Simulation summary

1. WMoSe3Te [P3m1], V substituting for Mo, 1 in 4: rev-vdW-DF2 substitution energy 0.07 eV